Computed values

Compound  System  Functional  Remark  Result
Al$_{2}$O$_{3}$ on (001) germanium  Ge atom (bonded to 4 Ge at 2.46 to 2.50 Å; 1.8 Å into the Ge from the interface) in a stack  PBEsol ΔSCF on HSE06 geometries  atoms' shifts narrowly missed their lab check; one small model of the interface  Ge 2p core-level shift with respect to the mean binding energy in the germanium interior -0.08 eV; Ge 2p binding-energy shift in the initial-state approximation, referenced to the mean line inside the germanium -0.08 eV; Ge 2p final-state shift vs. the mean BE inside the Ge layer 0.00 eV
model structure 2 for the GeO$_{2}$-on-Ge(001) system  Ge atom (bonded to 4 O at 1.73 to 1.75 Å; 1.6 Å into the amorphous GeO2 from the interface) in a stack  r2SCAN ΔSCF on HSE06 geometries  atoms' shifts narrowly missed their lab check; one small model of the interface; includes this model's interface dipole  Ge 2p core-level shift with respect to the mean binding energy in the germanium interior 1.93 eV
SiO2 on Si0.75Ge0.25(001) strained to Si  Ge atom (bonded to 2 Si at 2.43 to 2.45 Å and 1 Ge at 2.50 Å; 1.8 Å from the defect's centre; 5.9 Å into the Si0.75Ge0.25 from the interface) at a Si vacancy (charge -2; 4.8 Å into the Si0.75Ge0.25 from the interface) in a stack  PBEsol ΔSCF on HSE06 geometries  atoms' shifts narrowly missed their lab check; one small model of the interface; the alloy is an ordered stand-in  Ge 2p XPS peak shift towards higher binding energy from the mean peak position inside defect-free Si$_{0.75}$Ge$_{0.25}$ -1.04 eV; initial-state (IS) core-level shift ΔE$_{IS}$ of Ge 2p, with the mean binding energy inside the defect-free Si$_{0.75}$Ge$_{0.25}$ taken as zero -1.00 eV; final-state contribution to the Ge 2p binding-energy shift relative to the mean line inside defect-free Si$_{0.75}$Ge$_{0.25}$ -0.04 eV
rutile GeO$_{2}$  Al–vacancy defect pair ($\mathrm{Al_{Ge}}$–$\mathrm{V_{O}}$), charge -1, atom: Ge with 5 O at 1.91 to 1.95 Å, 1.7 Å from the defect  r2SCAN ΔSCF  such values missed their lab check  Ge 2p binding energy shift with respect to the pristine bulk -1.09 eV; initial-state contribution to the Ge 2p core-level shift relative to the perfect crystal -0.51 eV; core-hole screening component of the germanium 2p XPS chemical shift vs. the defect-free crystal -0.58 eV
corundum (Al$_{2}$O$_{3}$)  C–Ge defect pair ($\mathrm{C_{Al}}$–$\mathrm{Ge_{Al}}$), charge +2, atom: Ge with 6 O at 1.87 to 1.93 Å, part of the defect  HSE06 ΔSCF on r2SCAN geometries  such values missed their lab check  Ge 2p core-level binding energy shift relative to substitutional Ge on the Al site in charge state +1 -0.40 eV
HfO$_{2}$ on (001) germanium  Ge atom (bonded to 1 H at 1.54 Å, 1 O at 1.80 Å and 2 Ge at 2.41 to 2.42 Å; 0.7 Å into the Ge from the interface) in a stack  PBEsol ΔSCF on HSE06 geometries  atoms' shifts narrowly missed their lab check; one small model of the interface  Ge 2p core-level shift with respect to the mean binding energy in the germanium interior 0.49 eV; Ge 2p binding-energy shift in the initial-state approximation, referenced to the mean line inside the germanium 0.05 eV; Ge 2p final-state shift vs. the mean BE inside the Ge layer 0.44 eV
low quartz (SiO$_{2}$)  As–Ge defect pair ($\mathrm{As_{Si}}$–$\mathrm{Ge_{Si}}$), charge +1, atom: Ge with 4 O at 1.72 to 1.80 Å, part of the defect  r2SCAN ΔSCF  such values missed their lab check  Ge 2p core-level binding energy shift relative to substitutional Ge on the Si site in charge state 0 1.17 eV; initial-state Ge 2p binding-energy shift with respect to the Ge_Si defect with charge 0 1.23 eV; Ge 2p XPS shift due to final-state effects (referenced to germanium substituting for silicon in the 0 charge state) -0.06 eV
Ge  F at an interstitial site ($\mathrm{F_{i}}$), at the measured lattice, charge +1, atom: Ge with 1 F at 1.90 Å and 3 Ge at 2.42 to 2.43 Å, 1.9 Å from the defect  HSE06 ΔSCF on r2SCAN geometries  such values missed their lab check; one k-point can split like atoms by about 0.3 eV  Ge 2p binding energy shift with respect to the pristine bulk 1.02 eV